Computed values

Ba4In2O in P21/m, point defect S_O, 1 in 4
functional: SevenNet-l3i5 (machine-learned potential)
substitution energy E_sub: 1.8 eV